Simulation summary

crystal, space group, functional, result
MgVRuRh, F-43m, r²SCAN, "ωp 1.49 eV; vF,rms 4.15 ×10⁵ m/s; ρ·λ 103 ×10⁻¹⁶ Ω m²"
Ce2InS5, Pbam, r²SCAN, "ωp 0.59 eV; vF,rms 0.57 ×10⁵ m/s; ρ·λ 88.7 ×10⁻¹⁶ Ω m²; minimum plasma energy ħω_p 0.12 eV; maximum plasma energy ħω_p 1.00 eV; resistivity scaling figure of merit ρλ for the best axis 31.2 ×10⁻¹⁶ Ω m²"
C2Hf3ScSn2, "P3m1, #156", r²SCAN, "ωp 4.53 eV; vF,rms 6.58 ×10⁵ m/s; ρ·λ 16.7 ×10⁻¹⁶ Ω m²; minimum plasma energy ħω_p 2.90 eV; maximum plasma energy ħω_p 5.16 eV; resistivity scaling figure of merit ρλ for the best axis 13.6 ×10⁻¹⁶ Ω m²"
BaLaPdSe3, "Cmcm, #63", r²SCAN+rVV10, "ωp 1.77 eV; vF,rms 2.16 ×10⁵ m/s; ρ·λ 36.0 ×10⁻¹⁶ Ω m²; minimum plasma energy ħω_p 1.22 eV; maximum plasma energy ħω_p 2.50 eV; resistivity scaling figure of merit ρλ for the best axis 19.1 ×10⁻¹⁶ Ω m²"
Ba2CoRuO6, I4/mmm, r²SCAN+U, "ωp 1.42 eV; vF,rms 1.73 ×10⁵ m/s; ρ·λ 45.3 ×10⁻¹⁶ Ω m²; minimum plasma energy ħω_p 0.99 eV; maximum plasma energy ħω_p 2.03 eV; resistivity scaling figure of merit ρλ for the best axis 27.6 ×10⁻¹⁶ Ω m²"
CScSeZr, "P63mc, #186", r²SCAN, "ωp 3.57 eV; vF,rms 4.22 ×10⁵ m/s; ρ·λ 16.8 ×10⁻¹⁶ Ω m²; minimum plasma energy ħω_p 1.22 eV; maximum plasma energy ħω_p 4.29 eV; resistivity scaling figure of merit ρλ for the best axis 11.7 ×10⁻¹⁶ Ω m²"
Ag2BaIn10, "Fmmm, #69", r²SCAN, "ωp 4.87 eV; vF,rms 8.13 ×10⁵ m/s; ρ·λ 18.0 ×10⁻¹⁶ Ω m²; minimum plasma energy ħω_p 4.39 eV; maximum plasma energy ħω_p 5.49 eV; resistivity scaling figure of merit ρλ for the best axis 14.8 ×10⁻¹⁶ Ω m²"
ScSeZr2, "Cmcm, #63", r²SCAN, "ωp 2.10 eV; vF,rms 2.71 ×10⁵ m/s; ρ·λ 35.2 ×10⁻¹⁶ Ω m²; minimum plasma energy ħω_p 0.95 eV; maximum plasma energy ħω_p 2.98 eV; resistivity scaling figure of merit ρλ for the best axis 19.7 ×10⁻¹⁶ Ω m²"
FeRhIr6, P4/mmm, r²SCAN, "ωp 4.70 eV; vF,rms 3.75 ×10⁵ m/s; ρ·λ 9.44 ×10⁻¹⁶ Ω m²; minimum plasma energy ħω_p 4.64 eV; maximum plasma energy ħω_p 4.73 eV; resistivity scaling figure of merit ρλ for the best axis 9.23 ×10⁻¹⁶ Ω m²"
ordered Sr1.5Ca3.5Au2, "C2/m, #12", r²SCAN, "ωp 2.41 eV; vF,rms 3.05 ×10⁵ m/s; ρ·λ 28.0 ×10⁻¹⁶ Ω m²; minimum plasma energy ħω_p 1.93 eV; maximum plasma energy ħω_p 2.72 eV; resistivity scaling figure of merit ρλ for the best axis 23.5 ×10⁻¹⁶ Ω m²"
Al2Au7In, "I4/mmm, #139", r²SCAN, "ωp 6.85 eV; vF,rms 11.8 ×10⁵ m/s; ρ·λ 12.7 ×10⁻¹⁶ Ω m²; minimum plasma energy ħω_p 4.68 eV; maximum plasma energy ħω_p 7.71 eV; resistivity scaling figure of merit ρλ for the best axis 10.2 ×10⁻¹⁶ Ω m²"
beta-Cu3Ti, -, r²SCAN, "ωp 3.60 eV; vF,rms 3.13 ×10⁵ m/s; ρ·λ 12.6 ×10⁻¹⁶ Ω m²; minimum plasma energy ħω_p 3.14 eV; maximum plasma energy ħω_p 4.29 eV; resistivity scaling figure of merit ρλ for the best axis 8.67 ×10⁻¹⁶ Ω m²"